First-principles data

compound; space group; case; method; result
As3Cs2Mo3; #187; -; r2SCAN+rVV10; magnetic moment 0.00 μB per atom
MgZrIr2; Fm-3m; pair: Mg Zr; PET-MAD, in a cluster expansion on structures that the potential relaxed and DFT didn't; "disordering temperature T_dis (MLIP-CE) 1740 K; T for full site disorder (MLIP-based CE) 1840 K; proportion of antisites at 1000 K predicted by a cluster expansion of machine learning interatomic potential energies 0.5 %; cluster-expansion ordering energy based on a machine-learned interatomic potential 61 meV atom⁻¹"